skutterudite LaRu4As12, Pb_As defect, on 1 of 24 sublattice sites by DFT-r2SCAN => D(E) averaged from about 0.4 eV below to about 0.4 eV above EF 0.365 states/eV per atom